First-principles data

PET-MAD-S 1.6+D3(BJ) (machine-learned potential) gives CsRbCd2P2 (P4mm) (-0.8% biaxial strain in the (001) plane) an energy relative to the unstrained cell of 0.653 meV/atom and a mean in-plane stress, positive in tension of -0.494 GPa.
r2SCAN predicts that fluorite-type PtGa2 (Fm-3m) (+2% uniaxial strain along [001]) has a resistivity times mean free path, ρλ (in the basal plane) of 8.400 10⁻¹⁶ Ω m², a resistivity times mean free path, ρλ (along c) of 7.588 10⁻¹⁶ Ω m², an energy relative to the unstrained cell of 0.720 meV/atom and a uniaxial stress, positive in tension of 0.730 GPa.
LDA gives macedonite (lead(II) titanate) (+2% biaxial strain in the (100) plane) an energy relative to the unstrained cell of 6.524 meV/atom and a mean in-plane stress, positive in tension of 4.056 GPa.
GFN1-xTB (tight binding) gives Ga4NP2As (Pmm2) a highest zone-centre vibration of the computed cell of 375.4 cm⁻¹.
PBEsol gives La3TeS2 (P-3m1) a resistivity at 300 K of 29.6 μΩ cm.
BLYP gives platinum nickel silicide (PtNi2Si4) (R-3m) a density of states within about 0.2 eV of the Fermi level of 0.307 states/eV per atom.
PBEsol predicts that ordered In0.6Al0.4P0.4Sb0.6 (R3m) (+1.5% uniaxial strain along [1-100]) has a computed band gap of 0.00 eV.
HSE06 gives the Cr-Mo-Pt-Zn compound CrMo2Pt6Zn3 (Cmmm) (remark: not the ground state) a computed band gap of 0.00 eV.
r2SCAN predicts that Rb2TeO3 (P321) (+0.75% biaxial strain in the (0001) plane) has a lowest optical phonon at the zone centre (negative if imaginary) of 59.62 cm⁻¹.
r2SCAN+SOC predicts that ordered Cd0.25Hg0.5Zn0.25Te (Pm) (remark: doubtful: it includes the strain energy of another functional's geometry) has an energy of mixing from Cd3ZnTe4 and Hg3ZnTe4 in the Pm structure of 2.488 meV/atom.
TASK predicts that calcium indium oxide (Fd-3m) (-2.4% biaxial strain in the (001) plane) has a computed smallest direct gap of 3.875 eV. When unstrained CaIn2O4 (Pnma) is measured, the band gap is 3.2 eV (powder, approximate, RuO2-loaded photocatalyst).
PBEsol gives In3AlGa2P5Bi (Cm) a bulk modulus of 66 GPa.